Computed values

Compound, Symmetry, Method, Remark, Effective mass of electrons [mₑ]
YInGa2N4, I-4, HLE17, -, 0.23
rhombohedral KIrS₂, R3m, LDA, -, 0.40
HfZrSn2S8, I-4m2, PBEsol, -, 0.15
orthorhombic CaPb₂Te₃, Immm, PBEsol, -, 0.15
MgCdZn2O4, I-42m, r2SCAN, -, 0.22
Ra4Sr2Se3S3, C2, PBEsol, doubtful, 0.42
rhombohedral RbOsF₆, R-3m, r2SCAN, -, 5.50
tetragonal Cs₂Li₄Br₅Cl, I-42m, LDA, -, 0.35
hexagonal KIrTe₂, P6₃/mmc, vdW-DF3-opt2, -, 0.24
Cs3KH4S4, R3m, r2SCAN, -, 0.41
monoclinic Ca₂Mg₄Te₅S, C2/m, r2SCAN, doubtful, 0.36
trigonal SnSc₄Se₇, P-3m1, LDA, -, 0.87